## CsK₃Na₂Bi₂ (P3m1)
HSE results
computed lowest direct bandgap: 0.44 eV
computed fundamental gap including spin–orbit effects: 0.00 eV

## Ti2O(PO4)2 (P-1)
r²SCAN results
computed lowest direct bandgap: 3.50 eV

## NaPaBrCl₄ (C2/m)
HSE results
computed lowest direct bandgap: 3.05 eV

## Ca₂MnNb₂O₈ (C2/c)
HSE results
computed lowest direct bandgap: 3.86 eV

## KNdS₂ (R3̄m)
GW (G0W0 from r2SCAN) results
remark: 4f levels left out
computed lowest direct bandgap: 4.41 eV
Z_VBM: 0.77
quasiparticle weight at the conduction band minimum: 0.81

## Cr₃Sb(PO₄)₄ (Pm)
HSE results
computed lowest direct bandgap: 2.66 eV
computed fundamental gap including spin–orbit effects: 2.58 eV

## LiCa₂NpN₄ (I4/mmm)
HSE results
computed lowest direct bandgap: 1.21 eV
computed fundamental gap including spin–orbit effects: 0.57 eV
computed direct band gap with SOC: 0.57 eV

## Rb₃PuSb₂Te₆ (C2/m)
r2SCAN+rVV10 results
computed lowest direct bandgap: 0.95 eV
computed fundamental gap including spin–orbit effects: 0.82 eV

## Cu₂O(SeO₄) (C2/m)
HSE results
computed lowest direct bandgap: 3.32 eV

## BiMg2VO6 (Cmcm)
HSE results
computed lowest direct bandgap: 4.69 eV
computed fundamental gap including spin–orbit effects: 4.34 eV
computed direct band gap with SOC: 4.35 eV

## Sr2Cu2TeSF2 (P4mm)
HSE results
computed lowest direct bandgap: 2.27 eV
computed fundamental gap including spin–orbit effects: 2.11 eV
computed direct band gap with SOC: 2.11 eV

## Sr₃Ti₂VO₉ (C2/m)
HSE results
computed lowest direct bandgap: 2.16 eV

## FeTaTe₃ (P2₁/m)
HSE results
computed lowest direct bandgap: 0.47 eV

## Tl₃Tm₂SbS₆ (C2/m)
HSE results
remark: 4f levels left out
computed lowest direct bandgap: 1.74 eV
computed fundamental gap including spin–orbit effects: 1.25 eV
computed direct band gap with SOC: 1.63 eV

## Na3Sc3IrO8 (R-3m)
HSE results
computed lowest direct bandgap: 1.63 eV

## Zn₂Fe(PO₄)₂ (P1̄)
HSE results
computed lowest direct bandgap: 3.78 eV